DFT results

[RPBE] cubic Fe (iron) (space group Im3̄m, no. 229), 1/2⟨111⟩ screw dislocation with an C interstitial, 1/2⟨111⟩ dislocation, line along ⟨111⟩, one defect every 7.4 Å along the dislocation (remark: functionals differ widely in iron): Hirshfeld magnetic moment of C in the bulk = 0.08 Bohr magnetons